Computed values

AlCl3 adsorbed on Al/Ir-terminated IrAl(110) precovered with 15.6 Ir per nm², 1.02 nm² cell | RPBE//rev-vdW-DF2 (remark: the same calculation in rev-vdW-DF2 missed its lab check on clean surfaces; an adsorbed state may be short-lived) | adsorption energy, with more negative values meaning stronger binding: -1.03 eV | adsorption energy relative to that on the clean surface (positive = destabilized): 0.05 eV